1. orthorhombic Ca2 Ga3 La1 Pd1 Pt2 in Amm2, pressure: 9 GPa: HSE12 average volume per atom 18.9 Å^3/atom
2. monoclinic S2 Sb1 in C2/m, C2/m symmetry prior to optimization: DFT (LDA) theoretical band gap 0.90 eV
3. tetragonal ordered Mg0.25Cd0.75S in I-42m: DFT (r2SCAN) average volume per atom 24.7 Å^3/atom
4. CdBe4S2Se3 in I-4m2: PET-OMat-S (machine-learned potential) average volume per atom 18.2 Å^3/atom
5. tetragonal Co2 Cu1 In1 in P4/mmm: SCAN net magnetic moment μ 0.82 Bohr magnetons per atom
6. orthorhombic C3 Zr2 in Cmcm: r²SCAN+rVV10 density of states N(E) averaged over approximately EF ± 0.2 eV 0.158 states/eV per atom
7. orthorhombic Li2 Pt1 Sr1 in Cmcm: DFT (r2SCAN) density of states N(E) averaged over approximately EF ± 0.2 eV 0.281 states/eV per atom
8. orthorhombic ordered In0.5Ga0.5S0.5Se0.5 in Pmn21, -1% biaxial strain parallel to (001): DFT (r2SCAN) theoretical band gap 1.77 eV
9. orthorhombic B1 Ta1 in Cmcm: RPA@r²SCAN formation enthalpy -0.87 eV per atom
10. tetragonal Cl1 Eu1 F1 in P4/nmm, +2% [001] uniaxial strain, lateral dimensions fixed: r²SCANh maximum atom-resolved spin moment 6.626 μB
11. rhombohedral I3 In1 K1 in R-3: N12 Debye temperature (elastic) 97.28 K
12. AgScPt2Ga2 in P-3m1: HSEsol density of states N(E) averaged over approximately EF ± 0.2 eV 0.283 states/eV per atom
13. trigonal Cs6 O1 Se2 in P-3m1: hybrid DFT (HSE06) formation enthalpy -1.07 eV per atom
14. rhombohedral ordered SnS0.2Te0.8 in R-3m, -1% biaxial strain parallel to (10-10): GAM theoretical band gap 0.17 eV
15. monoclinic ordered Ga0.4Sc0.6N in C2/m: hybrid DFT (HSE06) theoretical minimum direct energy gap 2.648 eV
16. orthorhombic Co2 Cu1 Nb1 Ti1 in Ama2: MACE-MPA-0 (machine-learned potential) average volume per atom 13.7 Å^3/atom